Formula, Symmetry, Method, Remark, Surface-to-bulk band gap ratio (semilocal DFT) [%]
C4MgSr, P4_2/nnm, derived from a search for surface states (r2SCAN), may differ on a face or cut of like energy, 80
Mg3S2Se, Immm, derived from a search for surface states (r2SCAN+rVV10), may differ on a face or cut of like energy, 93
Be2GaN4P, Pc, derived from a search for surface states (r2SCAN), -, 54
As2CdSi, Pna2_1, derived from a search for surface states (r2SCAN), may differ on a face or cut of like energy, 98
AsIrS, Pca2_1, derived from a search for surface states (r2SCAN), -, 67
Cl2O3Si2, R-3, derived from a search for surface states (r2SCAN+rVV10), a learned potential puts a cut that couldn't be used 0.31 J/m² lower, 36
Sr5(AsO4)3F, P63/m, derived from a search for surface states (r2SCAN), -, 96
Al3CaO7Sc, P-1, derived from a search for surface states (r2SCAN), -, 90
BeMgTe2, Pna2_1, derived from a search for surface states (r2SCAN+rVV10), may differ on a face or cut of like energy, 99
ZnBe3Se4, Pm, derived from a search for surface states (r2SCAN+rVV10), may differ on a face or cut of like energy, 88
ZnBeGe2N4, Pmn21, derived from a search for surface states (r2SCAN), -, 95
BeGeN4SiZn, Pmn2_1, derived from a search for surface states (r2SCAN), -, 87
BeGeN2, Pna2_1, derived from a search for surface states (r2SCAN), may differ on a face or cut of like energy, 73
GaO4P, I-4, derived from a search for surface states (r2SCAN), may differ on a face or cut of like energy, 70